Titanium-site vanadium in rhombohedral TiBaO3 in R3m was studied in HSE06 (remark: less sure for a partly filled d or f shell; the host's gap is unsure; this method missed its lab check), where its charge-state transition level (1+/0) referenced to the VBM equals 2.27 eV, its charge-state transition level (1+/0) under the CBM equals 1.89 eV, its charge-state transition level (0/1−) referenced to the VBM equals 2.68 eV and its charge-state transition level (0/1−) under the CBM equals 1.48 eV. Nickel-site osmium (OsNi) in Ni2Si in Pnma (lowest-energy inequivalent site) was studied in r2SCAN (remark: not checked against measurements), where its dissolution energy of Os with elemental bulk Os and Ni as reference states equals 0.70 eV. γ-InSe (R3m) with Cd on 6.25% of the In sites (1.1×10²¹ cm⁻³) (bulk layered crystal, periodic array of neutral dopants, site beside 3 Se and 1 In (in its layer's lower half, along z), at the undoped r2SCAN+rVV10 lattice, site symmetry 3m, no spin-orbit coupling) was studied in HSE06 on r2SCAN+rVV10 geometries (remark: this method missed its lab check; another form is close in energy, and other methods may prefer it), where its calculated hole-induced band gap change in the pristine host (jellium model, equal carrier density) equals -0.054 eV, its increase in the absorption threshold energy on adding the same number of holes to the undoped host in jellium equals 0.900 eV, its m*h,opt of the undoped host at matched carrier density with jellium compensation equals 0.616 m_e and its unscreened plasmon energy of the undoped host at matched hole density in a homogeneous neutralizing background equals 1.54 eV. The hydrogen interstitial (H_i) in BiSbTe3 in P2/m (atomically ordered alloy) was studied in HSE06, where its closest hydrogen–tellurium distance, charge state +1 equals 1.83 Å and its closest hydrogen–antimony distance, charge state -1 equals 1.73 Å.